Crystal	Space group	System	Theory	Remark	Result
TiSn$_{2}$Se$_{6}$	R$\bar{3}$	-	HSE06+D3(BJ)	-	lowest q = 0 optical phonon frequency ν$_{opt}$ (minus sign if imaginary) -36.52 cm⁻¹
GaSBr	C2/m	-	rVV10	-	V/N 26.3 Å^3/atom
AlB$_{3}$As$_{4}$	R3m	at 10 GPa	r2SCAN meta-GGA	without LO-TO splitting	highest Γ-point phonon frequency 734 cm⁻¹
VKCl$_{6}$	F$\bar{4}$3m	-	r2SCAN meta-GGA	-	V/N 28.5 Å^3/atom
KPN2	Fd-3m	-	GAM	-	bulk modulus 179 GPa
Zn$_{2}$SrCl$_{5}$F	Cm	-	DFT (PBEsol)	-	E$_{f}$ -1.77 eV per atom
Mg$_{6}$SSe$_{2}$Te$_{3}$	Pm	(100)-plane biaxial strain: +2.4%, cell clamped out of plane	r2SCAN meta-GGA	without LO-TO splitting	highest Γ-point phonon frequency 308 cm⁻¹
SrNa$_{2}$SbF	P4/mmm	-	DFT-LDA	-	lowest q = 0 optical phonon frequency ν$_{opt}$ (minus sign if imaginary) 78.61 cm⁻¹